First-principles data

| formula | space group | case | theory | formation energy from the elements [eV atom⁻¹] |
|---|---|---|---|---|
| TiPBr | P3m1 | sheet, 1 layer | r2SCAN+D3(BJ) | -0.95 |